{"compound": "bare Cu(111) vs. amorphous Si3N4 (4.3 nm⁻² NH2, 4.3 nm⁻² NH)", "system": "initial uptake of tetrakis(dimethylamido)zirconium with no inhibitor, partial pressure of the precursor: 10 Pa", "method": "transition-state theory on r2SCAN+rVV10 (no better than guessing on published processes)", "remark": "this method missed its lab check on sticking probabilities; first steps on ideal surfaces, not a film's selectivity; one patch of a glass that a learned potential made; the slab has a lower form; this approach missed its lab check on selectivity; uptake on Cu(111) may be too high", "base-10 logarithm of the uptake rate on Cu(111) relative to Si3N4 at 150 °C": 0.3, "base-10 logarithm of the uptake rate on Cu(111) relative to Si3N4 at 250 °C": 1.6, "base-10 logarithm of the uptake rate on Cu(111) relative to Si3N4 at 350 °C": 3.0}
{"compound": "gas-phase protolysis Ru(C2H5)Cp(CO)2 + HN(CH3)2 → Ru(N(CH3)2)Cp(CO)2 + C2H6", "method": "PW6B95-D3(BJ)//ωB97X-D3(BJ)", "remark": "the same calculation in ωB97M-V missed its lab check on transition metals' reaction enthalpies", "298 K reaction enthalpy [kJ/mol]": 14.4}
{"compound": "SiH2N(C(CH3)(NCH3))(CH3) on a δ-Ni2Si(100) surface with an outermost Ni layer (Miller indices for b < a < c)", "method": "r2SCAN+rVV10//rev-vdW-DF2", "remark": "the same calculation in rev-vdW-DF2 missed its lab check", "reaction energy of formation from gaseous CH4, NH3, SiH4 and H2 [eV]": 1.53}
{"compound": "first transition state in the aqueous oxidation of the Si-Si bond of Si(GeH3)(SiH3)(OH)-SiH3 (a cluster model of SiGe) by HO2⁻", "system": "3 further explicit waters, etchant at 1 mol/L, multistep oxidation; at this point: Si-O forms", "method": "B3LYP-D4/C-PCM", "length of the Si–Si bond to the leaving group [Å]": 2.345, "magnitude of the unstable-mode frequency [cm-1]": 79, "forming Si–O bond distance [Å]": 2.375, "attack angle relative to the bond to the leaving group [deg]": 78}
{"compound": "gas-phase reaction cyclo[CH(CH3)CH2CH2CH2CH2] → cyclo[CH(CH3)CH2CH2CHCH] + H2", "method": "rev-vdW-DF2//PBE0-D3(BJ)", "remark": "not checked against measurements", "ΔH_298K of reaction [kJ/mol]": 102.7}
{"compound": "methylated amorphous SiO2 as a model for SiOCH, with 2.8 Si–CH3 nm⁻² and 1.4 OH nm⁻²", "system": "reaction O-H* + MoCp2H2 → O-MoH2(C5H5)* + CpH (MoCp2H2 = bis(cyclopentadienyl)dihydridomolybdenum), A = 1.45 nm² per cell", "method": "rev-vdW-DF2//r2SCAN+rVV10", "remark": "not checked against measurements; one patch of a glass that a learned potential made; the slab may have a lower form", "ΔE_rxn (separated reactants → adsorbed products) [eV]": -0.20, "ΔE, separated reactants → separated products [eV]": 1.20, "ΔE_rxn (separated reactants → separated products, surface annealed) [eV]": 0.98, "ΔE_des (gaseous product) [eV]": 1.40}
{"compound": "Ir", "space_group": "Fm-3m", "system": "jump of one solute In atom into a neighboring Ir vacancy, 2.72 Å jump with fractional vector 0, 0.5, 0.5", "method": "PBEsol + a wind-force scattering model", "remark": "the same calculation in r2SCAN missed its lab check; its sign is often wrong in transition metals", "electromigration wind-force coefficient K, Z*_wind × ρ, with j parallel to the jump vector (negative = force in the direction of electron flow) [micro-ohm cm]": 46}
{"compound": "breaking of the silicon-silicon bond in Si(OH)3-SiH3 (a molecular model of silicon) by the OH⁻ ion in water", "system": "no further explicit waters, etchant at 1 mol/L, associative path", "method": "LC-ωPBE-D3(BJ)/SMD//B3LYP-D4", "remark": "this method missed its lab check; in ωB97M-V/SMD it lies below a neighboring minimum, so is no barrier from that side; with so few waters the separated reactants lie too high, so the etchant seems too reactive", "Gibbs free energy of TS2 (Si–Si bond cleavage) relative to the separated reactants at 25 °C [kJ/mol]": -27.2}
{"compound": "clean Ru(0001)", "system": "ordered monolayer of the thiol C12H10S (R-SH → RS* + ½ H2, R = biphenyl-4-yl)", "method": "BEEF-vdW on rev-vdW-DF2 geometries", "remark": "not checked against measurements; a small difference, which magnifies errors", "reaction energy per additional molecule as coverage goes from 3.17 to 3.97 nm⁻² (negative if favourable) [eV]": -2.9, "reaction energy per additional molecule as coverage goes from 3.97 to 4.54 nm⁻² (negative if favourable) [eV]": -0.4}
{"compound": "clean Rh(111)", "system": "N atom (in C2H6N; bonded to 2 C, and to 2 Rh of the surface) of reacted Ta(NMe2)5 (split into C8H24N4Ta (on Rh) and C2H6N (on Rh)), at a coverage of 1.01/nm²", "method": "r2SCAN ΔSCF on r2SCAN+rVV10 geometries", "remark": "its lab check passed, but had no case like this; other products may be lower", "N 1s core-level binding energy (CLBE, Fermi-level reference, aligned to one measured peak) [eV]": 398.44}
{"compound": "zinc blende GeSi", "system": "Ta atom occupying a Si lattice site", "method": "DD-RSH-CAM", "ZPL position for electron capture by a center of charge +1 [eV]": 0.65, "reorganisation energy λ for electron capture by a centre of charge +1 [eV]": 0.10, "avg. phonon energy (e⁻ capture at q = +1) [meV]": 24, "S (Huang–Rhys, lower bound) for e⁻ capture at q = +1": 4.0, "classical barrier for nonradiative electron capture in the +1 charge state [eV]": 0.82, "vertical emission energy for radiative electron capture by the +1 state [eV]": 0.56}
{"compound": "CH3I adsorbed on Al/Rh-terminated RhAl(110)", "method": "RPBE//rev-vdW-DF2", "remark": "the same calculation in rev-vdW-DF2 missed its lab check", "binding energy to the surface (negative if bound) [eV]": -0.28, "formation energy E_f with respect to gaseous CH4, HI and H2 [eV]": 0.46}
{"compound": "Al3LaPd2", "space_group": "P6/mmm", "system": "r2SCAN-relaxed structure", "method": "HSE06 + Boltzmann transport with a constant mean free path", "remark": "the same calculation in r2SCAN missed its lab check", "normal Hall coefficient at 295 K (low field along a, negative for n-type conduction) [×10⁻¹⁰ m³/C]": 0.730, "initial slope dρ_H/dB of the ordinary Hall resistivity at 295 K for B ∥ c (negative if electron-like) [×10⁻¹⁰ m³/C]": 1.56, "direction-averaged ordinary low-field Hall coefficient R_H at 295 K (negative for electrons) [×10⁻¹⁰ m³/C]": 1.01}
{"compound": "heterobilayer of PtS2 stacked on polar α-In2Se3", "system": "commensurate 2×2/√3×√3 heterobilayer, twist angle 30°, strain applied to the polar layer, whose dipole points at PtS2 on its 4-fold coordinated face", "method": "optB86b-vdW", "remark": "not checked against measurements", "E_b [meV/Å²]": 16.47, "interlayer distance between facing atomic planes [Å]": 3.270, "voltage of the top-side vacuum with respect to the bottom-side vacuum [V]": 1.031}
{"compound": "sapphire (Al2O3)", "system": "Bi atom occupying an Al lattice site", "method": "HSE06", "remark": "spin-orbit coupling matters here, and is left out; the host's gap may be too narrow", "(2+/1+) charge transition level above the VBM [eV]": 2.49, "(2+/1+) charge transition level below the CBM [eV]": 5.62, "(1+/0) charge transition level above the VBM [eV]": 2.78, "(1+/0) charge transition level below the CBM [eV]": 5.33}
{"compound": "HNMe2 adsorbed on β-Si3N4(0001) with 6.0 OH and 6.0 NH per nm²", "system": "non-dissociative adsorption, θ = 0.67 nm⁻²", "method": "ωB97M-V//r2SCAN+rVV10", "remark": "not checked against measurements; the surface is metastable, as it has a lower form", "ΔE_ads (negative means binding) [eV]": -0.76}
{"compound": "α-GaN", "system": "Mg atom occupying a Ga lattice site, charge 0, spin 1/2, about C1 symmetry, nucleus: Ga with 4 N at 1.91 to 1.96 Å, 3.8 Å from the atom with the most spin, mean of 2 alike", "method": "PBEsol on HSE06 geometries", "remark": "may not be the lowest state of this charge; the cell is far too small for this state; not a gapped ground state in this method; the isotropic part lacks core polarization", "A_iso(⁶⁹Ga) [MHz]": -12.8, "⁶⁹Ga anisotropic hyperfine parameter b (A∥ = a + 2b) [MHz]": 0.84}
{"compound": "C segregated at the Σ9 (114)[1-10] symmetric tilt grain boundary in bcc Mo", "system": "Mo-site substitution at the site of greatest compression, GB area per solute 0.84 nm²", "method": "r²SCAN", "remark": "this method missed its lab check; the solute relaxes over 1 Å off that site", "impurity segregation energy, bulk Mo interstitial site as zero (negative = exothermic segregation) [eV]": -1.29}
{"compound": "gaseous IrCp(CO)(NMe3)", "system": "name: carbonyl(cyclopentadienyl)(trimethylamine)iridium", "method": "ωB97X-D3(BJ)", "shortest center-to-ligand Ir-C distance [Å]": 1.816, "longest center-to-ligand Ir–C distance [Å]": 2.314, "distance between the iridium and nitrogen atoms [Å]": 2.166, "∠(C–Ir–Cp_cent) [deg]": 138, "θ(C–Ir–N) [deg]": 89, "angle at Ir between the Cp ring center and N [deg]": 132}
{"compound": "gaseous bis(benzene)molybdenum (Mo(C6H6)2)", "system": "C atom (bonded to H, 2 C and Mo; one of 12 alike), isolated-molecule calculation", "method": "r2SCAN on r2SCAN+rVV10 geometries", "Bader effective charge of carbon in the ground state [e]": -0.17, "Q_Bader of C (final state, incl. core-hole charge) [e]": -1.26}
{"compound": "gas-phase dissociation nOctSH⁺ → CH3CH2CH2CH2CH2CH2CH2CH2S⁺ (rearranged) + H", "system": "parent molecule: 1-octanethiol", "method": "ωB97M-V//ωB97X-D3(BJ)", "remark": "not checked against measurements", "dissociation energy at 0 K [eV]": 1.53}
{"compound": "free-standing (100) slab of tetragonal (P42/nmc) ZrO2 with 8 cation layers", "system": "indices for (a, b, c) = (3.6, 3.6, 5.2) Å, substitutional NH on O sites, 1 per 37 Å² on each side", "method": "LDA on r2SCAN+rVV10 geometries", "remark": "not checked against measurements; it may have no barrier to the lower form; sensitive to the arrangement of H; only metastable", "absolute electrostatic potential energy difference between the vacuum regions on either side of the slab [eV]": 0.00}
{"compound": "a-Ta2O5", "system": "one H2O molecule, single-cell bottleneck, center-to-nearest-atom distance 1.58 Å in the pristine glass, closest approach 1.45 Å between H and O", "method": "r2SCAN+rVV10", "remark": "not checked against measurements; a learned potential made the glass; bonds of the glass change; for the intact gas, which may also react with the glass; the gas reacts beyond the saddle; one of the path's saddles is unconfirmed, so the barrier may be too low; a lower path may be missing", "bottleneck energy of the easiest permeation path through the glass, relative to the permeant in vacuum [eV]": 1.50, "diffusion activation energy E_D (maximum along the most favourable pathway through the glass, measured from the most stable site) [eV]": 2.34, "permeation-barrier zero-point correction ΔE_ZPE [eV]": 0.13}
{"compound": "tetragonal O3SrTi", "space_group": "I4/mcm", "system": "defect pair of H at an interstitial site and a Sr vacancy, charge 0, spin 1/2, about C1 symmetry, nucleus: Sr with 12 O at 2.56 to 2.93 Å, 2.93 Å from the atom with the most spin", "method": "DD-PBE0 on HSE06 geometries", "remark": "this charge is never the stable one; some of the distortion may be the host's own", "⁸⁷Sr quadrupolar coupling constant C_Q [MHz]": 15.3, "integrated spin magnetization in the atom's Voronoi volume [electrons]": -0.002}